Simulation summary

Crystal; System; Functional; Remark; Deviation of the cation interplanar spacing d_7,8 from its bulk value (planes indexed from the surface with positive polarization charge) [%]
a free-standing (011) film of 8 cation layers cut from polar orthorhombic (Pca21) Hf0.5Zr0.5O2; polar axis c, Hf and Zr in alternate planes, 1×2 cell, with 3 × (OH⁻ added on the positive face and H⁺ added on the negative face) per 75 Å² cell; r2SCAN+rVV10; "not checked against measurements; it may have no barrier to the lower form; only metastable"; -5.7